Simulation summary

crystal	space group	system	functional	result	experiment
CdBe<sub>4</sub>SSe<sub>4</sub>	#44	-	PBEsol	minimum optical phonon frequency ω<sub>min</sub> at the Γ point (imaginary modes negative) 52.71 cm-1; relative permittivity ε<sub>r</sub> (electronic contribution, averaged over directions) 6.304; static refractive index n(0) averaged over directions 2.511	-
Tl<sub>4</sub>C<sub>3</sub>	#166	-	LDA	minimum optical phonon frequency ω<sub>min</sub> at the Γ point (imaginary modes negative) 32.44 cm-1	-
TiN	-	biaxially strained by +2.25% in the (001) plane, cell otherwise fixed	PET-OMAD-S (machine-learned potential)	minimum optical phonon frequency ω<sub>min</sub> at the Γ point (imaginary modes negative) 470.3 cm-1	-
BaSr<sub>2</sub>Zr<sub>3</sub>O<sub>9</sub>	#65	-	MACE-MPA-0 (machine-learned potential)	minimum optical phonon frequency ω<sub>min</sub> at the Γ point (imaginary modes negative) -107.0 cm-1	-
GeBiSbSe4	-	sheet	SevenNet-0 (machine-learned potential)	minimum optical phonon frequency ω<sub>min</sub> at the Γ point (imaginary modes negative) 22.73 cm-1	-
CuAlC2O6	R-3	-1.5% biaxial strain in the (0001) plane	MACE-MPA-0 (machine-learned potential)	minimum optical phonon frequency ω<sub>min</sub> at the Γ point (imaginary modes negative) 95.05 cm-1	-
MgCu2-type LuAl<sub>2</sub>	-	-	PBEsol	minimum optical phonon frequency ω<sub>min</sub> at the Γ point (imaginary modes negative) 110.3 cm-1	-
TiO<sub>2</sub>	#227	-	PBE	minimum optical phonon frequency ω<sub>min</sub> at the Γ point (imaginary modes negative) 29.96 cm-1; relative permittivity ε<sub>r</sub> (electronic contribution, averaged over directions) 3.224; static refractive index n(0) averaged over directions 1.796; optical birefringence (extraordinary minus ordinary) 0.000	TiO2 (phase not stated): refractive index = 2.71; TiO2 (rutile, P42/mnm): electronic permittivity = 7 (single crystal, direction not clearly stated), size of the birefringence = 0.287 (visible)
TiRuIrAl	#99	uniaxially strained by +3% along [001], zero transverse strain	PBE	minimum optical phonon frequency ω<sub>min</sub> at the Γ point (imaginary modes negative) 128.2 cm-1	-
Al<sub>2</sub>PAs	#160	ε<sub>biax</sub> = +1.5% in the (0001) plane	PBEsol	minimum optical phonon frequency ω<sub>min</sub> at the Γ point (imaginary modes negative) 86.64 cm-1	-
rhombohedral Sb	-	uniaxially strained by +2% along [11-20], zero transverse strain	PBEsol	minimum optical phonon frequency ω<sub>min</sub> at the Γ point (imaginary modes negative) 82.86 cm-1	-
Ru<sub>2</sub>FeV	#225	-	PBEsol	minimum optical phonon frequency ω<sub>min</sub> at the Γ point (imaginary modes negative) 202.3 cm-1	-
SiO<sub>2</sub>	#180	-	PBEsol	minimum optical phonon frequency ω<sub>min</sub> at the Γ point (imaginary modes negative) -65.14 cm-1	-
ScVSi<sub>2</sub>	#31	-	LDA	minimum optical phonon frequency ω<sub>min</sub> at the Γ point (imaginary modes negative) 167.1 cm-1	-
TaAs	#109	ε<sub>biax</sub> = +1% in the (001) plane	MACE-MPA-0 (machine-learned potential)	minimum optical phonon frequency ω<sub>min</sub> at the Γ point (imaginary modes negative) 109.5 cm-1	-
Co<sub>2</sub>HfSi<sub>2</sub>	#139	uniaxial strain ∥ [001]: +0.8%	PBEsol	minimum optical phonon frequency ω<sub>min</sub> at the Γ point (imaginary modes negative) 142.9 cm-1	-
Sb<sub>2</sub>SeTe<sub>2</sub>	-	nanosheet, strained +0.75% along both in-plane axes	PET-OMat-S (machine-learned potential)	minimum optical phonon frequency ω<sub>min</sub> at the Γ point (imaginary modes negative) 46.66 cm-1	-
scheelite SrWO4	I41/a	at 4 GPa	PET-OMAD-S (machine-learned potential)	minimum optical phonon frequency ω<sub>min</sub> at the Γ point (imaginary modes negative) 60.73 cm-1	-
MgCoNi<sub>2</sub>C	#123	-	SevenNet-0 (machine-learned potential)	minimum optical phonon frequency ω<sub>min</sub> at the Γ point (imaginary modes negative) -45.84 cm-1	-
GeSc2SeTe3	Imm2	-	PET-OMAD-S (machine-learned potential)	minimum optical phonon frequency ω<sub>min</sub> at the Γ point (imaginary modes negative) -90.85 cm-1	-
fluorite-type Al<sub>2</sub>Cu	-	-	PBE+D3(BJ)	minimum optical phonon frequency ω<sub>min</sub> at the Γ point (imaginary modes negative) 273.8 cm-1	-
YMg<sub>4</sub>In	#216	-	PET-OMat-S (machine-learned potential)	minimum optical phonon frequency ω<sub>min</sub> at the Γ point (imaginary modes negative) 55.96 cm-1	-
La<sub>5</sub>AlO<sub>9</sub>	#156	-	MACE-MPA-0+D3(BJ) (machine-learned potential)	minimum optical phonon frequency ω<sub>min</sub> at the Γ point (imaginary modes negative) -234.9 cm-1	-
inverse perovskite Lu<sub>3</sub>InN	-	-	r2SCAN	minimum optical phonon frequency ω<sub>min</sub> at the Γ point (imaginary modes negative) 111.7 cm-1	-